clean GaN(10$\bar{1}$0) surface, etch step CHF3(g) → CF2 (near the surface, with no covalent bond to it) + F (on 1 Ga) + H (on 1 N) (CHF3 breaking its C-F bond), computational cell spanning 0.99 nm² in the surface plane; r2SCAN+rVV10; change in outward dipole moment per cell from the initial surface to the adsorbed products: -0.12 e Å
gas-phase reaction Fe(C4H6)(CO)3 → Fe(C4H6)(CO)2 + CO, C4H6: butadiene; ωB97M-V//PBE0-D3(BJ) (remark: this method missed its lab check; unsure, as CCSD(T) disagrees; a ground state's spin is unsure); bond strength as the dissociation enthalpy at T = 298 K: 150.6 kJ mol⁻¹; reaction Gibbs free energy at 298 K and 1 bar: 96 kJ mol⁻¹; reaction Gibbs free energy at 500 K and 1 bar: 58 kJ mol⁻¹; reaction Gibbs free energy at 700 K and 1 bar: 20 kJ mol⁻¹
amorphous indium-gallium oxide (1:1 In:Ga), Ga atom (bonded to 4 O; 1.69 Å from the defect) at an O vacancy (charge +2; the missing O was bonded to 1 In and 2 Ga; nearest metals Ga at 1.7 Å, Ga at 1.8 Å, In at 2.1 Å, Ga at 3.0 Å and Ga at 3.2 Å); DFT-r2SCAN (remark: such values missed their lab check; a learned potential made the glass); C_Q(⁷¹Ga): 15.3 MHz; quadrupolar asymmetry: 0.28
amorphous HfO$_2$ with 6.7 OH per 100 Å² of surface, reaction HfCl4 → HfCl3* + Cl* at a full inhibitor layer of ethanethiol (bound by EtSH + OH* → C2H5S* + H2O; 3.3 per nm²), cell footprint 1.19 nm²; ωB97M-V//r2SCAN+rVV10 (remark: not checked against measurements; one patch of a glass that a learned potential made; the top may be a constrained point on the way into the layer); ΔE$_{TS}$ (vs. separated reactants): -0.47 eV; ΔE$_{TS}$, inhibited minus uninhibited surface, each at its best site: 2.08 eV
RuO3 adsorbed on Ru(10-11); r2SCAN+rVV10//rev-vdW-DF2 (remark: the same calculation in rev-vdW-DF2 missed its lab check on binding energies); harmonic-oscillator adsorption free energy at 10 Pa, 200 °C: -4.96 eV; harmonic-oscillator adsorption free energy at 10 Pa, 300 °C: -4.67 eV; harmonic-oscillator adsorption free energy at 10 Pa, 400 °C: -4.38 eV
the reaction Hf(N(CH3)2)2(NH2)* → Hf(HN(CH3)2)(N(CH3)2)(NH)* on Hf/N-terminated HfN(100); optB88-vdW//rev-vdW-DF2 (remark: the same calculation in rev-vdW-DF2 missed its lab check; the program warned about an electronic state); activation energy from the adsorbed reactant: 1.17 eV
SF$_6$ on a Si(100)-(2×1) slab whose dimer atoms each carry one H, coverage 0.85 per nm², reacted: split into SF4 (unbound) and 2 × F (on Si), 2 S-F bonds opened; HSE06-D3//r2SCAN+rVV10 (remark: not checked against measurements; other products may be lower); reactive adsorption energy from the gas (negative if exothermic): -3.54 eV
low-density amorphous InGaZnO$_4$ (5.24 g/cm³), In atom (bonded to 5 O at 2.03 to 2.35 Å), pristine structure from quench run 2; HSE06 on r2SCAN geometries (remark: such values missed their lab check, which had only other elements; a learned potential made the glass); C_Q (e²qQ/h) of ¹¹⁵In: -254 MHz
a-SiO$_2$ functionalized with OH at 4.1 groups/nm², C atom (in C7H9O2Si; bonded to 2 C and Si) of the adsorbed product of the step O-SiPh(OMe)2* + H2O → O-SiPh(OH)(OMe)* + MeOH (earlier: SiPh(OMe)3 binds at O-H and loses OMe as MeOH), θ = 0.69 nm⁻²; r2SCAN ΔSCF on r2SCAN+rVV10 geometries (remark: not checked against measurements; one small patch, and a learned potential made the glass; the surface is metastable, as it has a lower form; the product may have lower forms); core-level C 1s binding-energy shift (relative to C bonded to 2 C and Si in gaseous SiPh(OMe)3): -0.01 eV; initial-state part of the C 1s shift (relative to C bonded to 2 C and Si in gaseous SiPh(OMe)3): 0.60 eV; final-state (screening) part of the C 1s shift (relative to C bonded to 2 C and Si in gaseous SiPh(OMe)3): -0.61 eV
Cl-transfer step from adsorbed SiH$_2$Cl$_2$ to the Co(0001) surface, SiH$_2$Cl$_2$* → SiH$_2$Cl* + Cl*; harmonic transition-state theory on optB88-vdW//rev-vdW-DF2 (remark: the same calculation in rev-vdW-DF2 missed its lab check on barriers; it probably has a faster way to split; only an estimate, as no saddle converged; a reactant or product has no intact minimum); log10 of the backward rate constant in site⁻¹ s⁻¹ at 300 °C and unit coverages: -3.5
Σ7 (321)[-111] symmetric tilt grain boundary in fluorite CoSi2; PBEsol + Landauer transport (remark: the same calculation in r2SCAN missed its lab check on pure metals' clean boundaries); ASR (area-specific resistance): 1.89 fΩ m²; average reflection probability R: 60.7 %; area-normalized Landauer conductance: 0.3202 ×10¹⁵ S/m²
gas-phase reaction Rh(C5Me5)(cod) + NH3 → Rh(NH2)(cod) + C5Me5H, cod: 1,5-cyclooctadiene; transition-state theory on ωB97M(2)//PBE0-D3(BJ) (remark: not checked against measurements; the saddle lies below the separated products; the barrier from the reactants' complex may be much higher); log10 of the effective first-order rate constant in s⁻¹ for 100 Pa of coreactant at 200 °C: -20.8; log10 of the effective first-order rate constant in s⁻¹ for 100 Pa of coreactant at 300 °C: -16.9; log10 of the effective first-order rate constant in s⁻¹ for 100 Pa of coreactant at 400 °C: -14.2
CH$_3$CH(CH)NC(CH$_3$)NCH(CH$_3$)CH$_3$ on the Al/Co-terminated (110) surface of CoAl; RPBE//rev-vdW-DF2 (remark: the same calculation in rev-vdW-DF2 missed its lab check; the program warned about an electronic state); ΔE$_f$ (vs. CH$_4$(g), NH$_3$(g), H$_2$(g)): 9.49 eV
beta-zirconium monosilicide; r2SCAN with spin–orbit coupling (remark: not checked against measurements); Sharvin conductance per unit area through the (001) plane: 0.341 ×10¹⁵ S/m²; Sharvin conductance per unit area through the (100) plane: 0.300 ×10¹⁵ S/m²; Sharvin conductance per unit area through the (010) plane: 0.293 ×10¹⁵ S/m²; Sharvin conductance per unit area through the (110) plane: 0.306 ×10¹⁵ S/m²; Sharvin conductance per unit area through the (101) plane: 0.300 ×10¹⁵ S/m²; Sharvin conductance per unit area through the (011) plane: 0.344 ×10¹⁵ S/m²
elementary step SiH$_3$Cl* → SiH$_2$Cl* + H* on the Si-terminated (011) surface of IrSi (axes b < a < c); rev-vdW-DF2 (remark: not checked against measurements); ΔE$_{rxn}$ (species adsorbed separately): -1.65 eV
non-crystalline In–Ga–Zn oxide with [In]:[Ga]:[Zn] = 4:2:3, In atom (bonded to 5 O; 3.93 Å from the defect) at an O vacancy holding one H (charge -1; as H on metal; the missing O was bonded to 2 In and 2 Zn; nearest metals Zn at 1.8 Å, Zn at 1.9 Å, In at 2.1 Å, In at 2.5 Å and Zn at 3.6 Å); DFT-r2SCAN (remark: such values missed their lab check, which had only other elements; a learned potential made the glass; it may ionize in a larger cell; metals trap two of the electrons, and in HSE06 such forms are almost never as stable as charge +1); C_Q (e²qQ/h) of ¹¹⁵In: 190 MHz; quadrupolar asymmetry: 0.88
scission of surface-bound Ti(HCl)(NH$_2$)Cl$_3$ into surface-bound Ti(NH$_2$)Cl$_3$ and HCl on the N/Ti termination of TiN(100); harmonic transition-state theory on r2SCAN+rVV10//rev-vdW-DF2 (remark: the same calculation in rev-vdW-DF2 missed its lab check on barriers; freeing the products takes more than this barrier; only an estimate, as no saddle converged; a reactant or product has no intact minimum); lg(k$_{fwd}$/s⁻¹) at 200 °C: 10.8; lg(k$_{fwd}$/s⁻¹) at 300 °C: 11.1; lg(k$_{fwd}$/s⁻¹) at 400 °C: 11.2
the gas-phase dissociative ionization e⁻ + SFCl → SCl + F⁺ + 2 e⁻; B2GP-PLYP-D3(BJ)//ωB97X-D3(BJ) (remark: not checked against measurements); E$_{th}$ (thermochemical, 0 K): 20.78 eV
clean GaN(11-20), reaction Be (adatom) + Ga (top layer) → Be (top layer) + Ga (adatom) (an adatom's exchange into the top layer), 1.14 nm² cell; r2SCAN+rVV10 (remark: not checked against measurements); energy change of the reaction: -1.82 eV
tetragonal (P42/nmc) HfO2 with Ti on 12.5% of the cation sites, stress-free, one quasi-random Hf28Ti4O64 cell; r2SCAN+rVV10 (remark: this method missed its lab check; the tetragonal cell is distorted, and is tetragonal only on average); ΔE vs. Pca2_1: 40.6 meV per formula unit
free-standing GeO$_2$(101) thin film (rutile, P42/mnm, 5 cation layers), unpassivated; one-shot HSE06 on r2SCAN+rVV10 orbitals and geometries (remark: not checked against measurements; the k-mesh can miss a band edge); average ionization potential of the two surfaces: 8.68 eV; electron affinity E$_{vac}$ − E$_C$ (avg. of both sides): 5.30 eV; theoretical VBM–CBM gap (counting any surface states): 3.38 eV
amorphous In2O3, O atom (neighbours In at 2.07 Å (which has 5 O), In at 2.17 Å (6 O), In at 2.24 Å (6 O); 2.66 Å from the defect) at an O vacancy (charge +2; the missing O was bonded to 4 In; nearest metals In at 2.1 Å, In at 2.2 Å, In at 2.3 Å, In at 2.7 Å and In at 3.5 Å), 1 eV broadening, energy scale calibrated to ZnO's measured peak; r2SCAN with half a core hole (remark: not checked against measurements; a learned potential made the glass; the structure isn't a minimum in HSE06; includes a lasting rearrangement of the glass); cross section at the 1st of 4 maxima in the O K-edge NEXAFS spectrum: 1.17 Mb; O K-edge XAS peak cross-section (peak 2 of 4): 0.66 Mb; σ$_{peak}$ (O K-edge XAS, peak 3 of 4): 0.86 Mb; O K-edge absorption cross section at the 4th of 4 peaks: 0.68 Mb
4H-silicon carbide, Cu at the Si position, Si(h) site, total magnetization 2 μ_B (q = -1) and 1 μ_B (q = -2); HSE06 + one-dimensional multiphonon theory (remark: from an extrapolated curve; other routes probably dominate; such values missed their lab check badly, and real capture can be far faster); σ$_p$ (direct multiphonon, 150 K, q = -2): 2.3e-23 cm²; σ$_p$ (direct multiphonon, 450 K, q = -2): 8.2e-23 cm²; direct multiphonon rate coefficient for hole capture at T = 300 K into the defect with initial charge q = -2: 2.7e-16 cm³/s; activation energy of the hole capture cross section near 300 K for charge state -2: 0.04 eV
Si-O acid hydrolysis of Si(OCH$_2$CH$_3$)$_3$-OCH$_2$CH$_3$ by H$_3$O⁺(aq), 3 extra explicit H2O, [etchant] = 1 M, associative pathway; PBE0-D3(BJ)/SMD//B3LYP-D4 (remark: this method missed its lab check; probably too high, as the hydronium must stay beside the bond); ΔG(separated reactants → reactant complex) at 25 °C: 10.5 kJ mol⁻¹; activation free energy ΔG‡ from the isolated reactants to TS1 at 25 °C (H transfer with formation of the Si-O bond): 86.0 kJ mol⁻¹; Gibbs energy of the addition intermediate at 25 °C measured from the isolated reactants: 66.0 kJ mol⁻¹; relative Gibbs energy of TS2 (Si-O cleavage and H transfer, 25 °C, separated reactants = 0): 78.0 kJ mol⁻¹; free energy of the product complex with respect to the isolated reactants at 25 °C: 14.6 kJ mol⁻¹